DFT results

the Σ27 (552)[1-10] symmetric tilt grain boundary in CsCl-type NiAl
functional: RPBE
remark: not checked against measurements; the cut leaves faces that lie above the crystal's plain ones
separation energy: 2.38 J m⁻²

Σ5 (11 7 0)/(13 1 0)[001] asymmetric tilt grain boundary in bcc Mo
functional: DFT-PBEsol
remark: not checked against measurements
separation energy: 4.97 J m⁻²

interlayer of fluorine (3.3 atoms/nm²) sandwiched between Si-terminated (111) surfaces of fluorite-structure CoSi2, listed from the bottom up, close-packed rows parallel, the two leads aligned
functional: RPBE
remark: the same calculation in r2SCAN missed its lab check; an idealized interface
W_sep (weakest cleavage plane): 1.45 J m⁻²

Σ31 (7-32)[11-2] symmetric tilt grain boundary in fcc Rh
functional: DFT-PBEsol
remark: not checked against measurements
separation energy: 4.46 J m⁻²

Σ31 (7-32)[11-2] symmetric tilt grain boundary in CsCl-type RhAl
functional: RPBE
remark: not checked against measurements
separation energy: 2.59 J m⁻²

Σ53 (950)[001] symmetric tilt grain boundary in bcc W
functional: DFT-PBEsol
remark: not checked against measurements
separation energy: 5.23 J m⁻²

Σ11(113)[1-10] symmetric tilt GB in fcc Ir
functional: DFT (r2SCAN)
remark: not checked against measurements
separation energy: 5.66 J m⁻²

the Σ5 (790)/(11 -3 0)[001] asymmetric tilt grain boundary in bcc Ta
functional: DFT (r2SCAN)
remark: not checked against measurements
separation energy: 3.87 J m⁻²

(30-32) symmetric tilt boundary about the [1-210] axis in hexagonal close-packed Ti
functional: DFT-PBEsol
remark: not checked against measurements; may depend on the cell's size
separation energy: 3.90 J m⁻²

Σ13 (320)[001] symmetric tilt grain boundary in rock-salt TiC
functional: DFT-PBEsol
remark: not checked against measurements
separation energy: 3.34 J m⁻²

(10-11) symmetric tilt boundary about the [1-210] axis in hexagonal close-packed Os
functional: DFT (r2SCAN)
remark: not checked against measurements
separation energy: 6.70 J m⁻²

Σ31 (651)[-111] symmetric tilt grain boundary in bcc Nb
functional: DFT-PBEsol
remark: not checked against measurements; may depend on the cell's size
separation energy: 4.02 J m⁻²

interface between two C11b MoSi2(110) slabs with an interlayer of 7.1 C atoms per nm², listed from the bottom up, close-packed rows parallel
functional: DFT-PBEsol
remark: the same calculation in r2SCAN missed its lab check; an idealized interface; a lower structure may exist
W_sep (weakest cleavage plane): 3.52 J m⁻²

the (11-23) twin boundary in WC-type WC
functional: DFT-PBEsol
remark: not checked against measurements
separation energy: 5.44 J m⁻²

Σ5 (310)[001] symmetric tilt grain boundary in CsCl-type RuAl
functional: RPBE
remark: not checked against measurements
separation energy: 3.11 J m⁻²

the (11-27)[1-100] symmetric tilt grain boundary in hcp Ru
functional: DFT (r2SCAN)
remark: not checked against measurements
separation energy: 4.55 J m⁻²